Q: What does r2SCAN+U give for LiTl2Er2W4O16 [P1] (remark: 4f moments left out; the magnetic order is undecided)?
A: The magnetization M is 0.04 μB/atom.

Q: What does HSEsol give for cubic MgGe26Te27 [No. 225]?
A: The magnetization M is 0.00 μB/atom.